When monoclinic Cl8 Fe2 K1 Mg1 (C2/m) is calculated with r2SCAN+U+rVV10, the nearest-neighbour bond length d(Fe–Cl) is 2.21 Å, the nearest-neighbour bond length d(Mg–Cl) is 2.47 Å and the nearest-neighbour bond length d(K–Cl) is 3.16 Å.

When monoclinic C2 Mn1 Sc2 (C2/m) is calculated with r²SCAN, the nearest-neighbour bond length d(Mn–C) is 1.91 Å and the nearest-neighbour bond length d(Sc–C) is 2.22 Å.

When orthorhombic Al2 Ni1 Pd8 (Immm) is calculated with r²SCAN, the nearest-neighbour bond length d(Pd–Al) is 2.56 Å and the nearest-neighbour bond length d(Ni–Pd) is 2.61 Å.

We ran r2SCAN+U on monoclinic La2 Mn3 O14 Sb3 (C2/m) and found that its nearest-neighbour bond length d(Sb–O) is 1.93 Å, its nearest-neighbour bond length d(Mn–O) is 1.94 Å and its nearest-neighbour bond length d(La–O) is 2.34 Å.

We ran r2SCAN+rVV10 on triclinic Bi1 Hg1 N1 (P-1) and found that its nearest-neighbour N–N distance is 1.10 Å, its nearest-neighbour bond length d(Bi–Hg) is 2.95 Å and its nearest-neighbour Hg–Hg distance is 3.02 Å.

When orthorhombic Ba1 Cu2 Te2 (Fddd) is calculated with r2SCAN+rVV10, the nearest-neighbour Cu–Cu distance is 2.54 Å, the nearest-neighbour bond length d(Cu–Te) is 2.65 Å and the nearest-neighbour bond length d(Ba–Te) is 3.42 Å.

When tetragonal Al1 Ba1 F1 Ge1 (P4/nmm) is calculated with r²SCAN, the nearest-neighbour bond length d(Al–Ge) is 2.61 Å and the nearest-neighbour bond length d(Ba–F) is 2.63 Å.

When monoclinic Be1 I4 Na1 Tl1 (P2_1/m) is calculated with r2SCAN+rVV10, the nearest-neighbour bond length d(Be–I) is 2.41 Å, the nearest-neighbour bond length d(Na–I) is 3.14 Å and the nearest-neighbour bond length d(Tl–I) is 3.45 Å.